DFT results

Sc₃Pt₂In₃ intermetallic [P-62m]
functional: r2SCAN
shear modulus: 47 GPa
Young's modulus: 121 GPa

hafnium copper nitride Hf₄CuN₂ [Cmcm], (0 2 3) slab
functional: r2SCAN
surface energy: 2.20 J/m2

lutetium aluminum oxide LuAlO₃ [P6₃cm]
functional: an estimate of Ce³⁺'s light (r2SCAN+U ΔSCF and a learned potential's force constants, scaled to measurement)
estimated energy of Ce³⁺'s 5d-4f emission: 2.71 eV

MnP-type IrSi(0 1 1) surface, sites: 1
functional: RPA, on RPBE's structures
adsorption energy of CO in the RPA: -1.02 eV

La₃Co₄B₄N₃ [I4/mmm]
functional: r2SCAN
volume: 12.0 Å³/atom

CuTi₇(CO₃)₁₆ [P-1]
functional: r2SCAN
density: 2.73 g/cm³
energy above competing phases: 74 meV/atom
cohesive energy: 5.93 eV/atom

mercury telluride HgTe [F-43m]
functional: r2SCAN+rVV10
density: 7.84 g/cm³
cohesive energy: 1.78 eV/atom
states at Fermi level: 0.005 per eV per atom
observed: density = 8.09 g/cm³ (coloradoite, given as specific gravity of mineral), cohesive energy = 71.7 kcal/mol

NdCo9Si4 [I4/mcm], (100) surface
functional: r2SCAN
surface energy: 2.30 J/m2

monoclinic Y₂MoO₆, vanadium interstitial
functional: r2SCAN, against HSE06's band edges
defect's deepest level, from the nearer band edge: 1.43 eV

gadolinium zirconium oxide Gd₂ZrO₅ [Cmcm]
functional: HSE06
magnetic moment: 0.00 μB/atom

terbium nickel arsenide TbNi₄As₂ [P4₂/mnm]
functional: r2SCAN
volume: 13.9 Å³/atom

Lu2Ir3Al [P63/mmc]
functional: r2SCAN
spin polarisation of the current, negative for the minority spin: 0.00 %
lowest plasma frequency of any direction: 2.68 eV
highest plasma frequency of any direction: 3.24 eV
resistivity times mean free path: 23.2 10⁻¹⁶ Ω m²
resistivity times mean free path, along the best axis: 19.6 10⁻¹⁶ Ω m²
resistivity times mean free path, along the worst axis: 25.6 10⁻¹⁶ Ω m²

cadmium telluride CdTe [P6₂22]
functional: r2SCAN+rVV10
density: 6.47 g/cm³
energy above competing phases: 72 meV/atom
cohesive energy: 2.36 eV/atom
observed: CdTe (ZnS type, F-43m): cohesive energy = 99 kcal/mol (atomization enthalpy at 298 K, thermochemical cycle); CdTe (zincblende, F-43m): density = 5.854 g/cm³

scandium copper silicide Sc₃CuSi₂ [Pnma]
functional: r2SCAN+rVV10
magnetic moment: 0.00 μB/atom

ScTe5 [Cmcm]
functional: r2SCAN+rVV10
bulk modulus: 24 GPa

titanium gallium carbide Ti₃Ga₂C₂ [R-3m]
functional: r2SCAN
density: 5.48 g/cm³
energy above competing phases: 62 meV/atom
cohesive energy: 5.73 eV/atom
states at Fermi level: 0.54 per eV per atom

CuPt-ordered In2SbAs [R3m]
functional: r2SCAN+rVV10
elongation of the equilibrium shape: 1.05
flatness of the equilibrium shape: 1
share of the equilibrium shape on its main form of face: 46 %
mean surface energy of the equilibrium shape: 0.59 J/m²
formation energy of a 5 nm particle: -0.105 eV per atom
sphericity of the equilibrium shape: 0.93

CuAu-ordered InGaSb₂, lead atom occupying an antimony lattice site
functional: r2SCAN+rVV10, against HSE06's band edges
defect's acceptor level, above the valence-band top: 0.15 eV
defect's deepest level, from the nearer band edge: 0.15 eV

lead zinc titanium oxide PbZn₁₅Ti₁₆O₄₈ [R3]
functional: HSEsol
formation energy: -2.56 eV/atom

CdZnGe₂Sb₄ [I-4]
functional: r2SCAN
magnetic moment: 0.00 μB/atom

CaTeO₄ [Pbcn]
functional: r2SCAN+rVV10
formation energy: -2.04 eV/atom

Mg₄Te₃Se(2 3 0) surface [Pmn2₁]
functional: r2SCAN+rVV10
surface energy: 0.47 J/m2

titanium tin oxide Ti₃Sn₇O₂₀ [Cmmm]
functional: HSE06 (on a learned potential's structures, which DFT didn't relax again where its forces were small, with any size correction from that potential's own relaxations, and in HSE06's lattice)
remark: here with no correction for the supercell's size
migration barrier for O by vacancies along the easiest path, by HSE06: 1.42 eV

Mg3BN3 [P63/mmc]
functional: r2SCAN+rVV10
density: 2.42 g/cm³
energy above competing phases: 23 meV/atom
cohesive energy: 4.80 eV/atom
observed: density = 2.39 g/cm³ (hexagonal, Mg3BN3(I), low-pressure phase)

ZrPdAl intermetallic [Amm2]
functional: r2SCAN
density: 7.21 g/cm³
energy above competing phases: 64 meV/atom
cohesive energy: 5.20 eV/atom
states at Fermi level: 0.57 per eV per atom

barium niobium oxide Ba₄Nb₁₄O₂₃ [Cmmm]
functional: r2SCAN
bulk modulus: 181 GPa

YMg₁₆Al₁₂ intermetallic [I-43m], (1 0 0) slab
functional: r2SCAN
surface energy: 0.78 J/m2

ZrCuGe [Pnma]
functional: r2SCAN
volume: 16.1 Å³/atom

scandium carbide Sc₅C [C2/m], (1 0 -1) slab
functional: r2SCAN
work function: 3.44 eV

manganese nickel germanide Mn₂Ni₅Ge [Pbam], (2 0 1) slab
functional: the study of adsorption in BEEF-vdW (on RPBE's structures)
spread of the adsorption energy of O over BEEF-vdW's ensemble: 0.25 eV

cubic pyrochlore Cd₂Nb₂O₇
functional: r2SCAN
density: 6.19 g/cm³
energy above competing phases: 13 meV/atom
cohesive energy: 5.52 eV/atom
observed: density = 6.28 g/cm³ (cubic, 298 K)

monoclinic ZrO₂ [P2₁/c], strontium atom occupying a zirconium lattice site
functional: r2SCAN, against HSE06's band edges
defect's donor level, below the conduction-band bottom: 4.79 eV
defect's deepest level, from the nearer band edge: 1.28 eV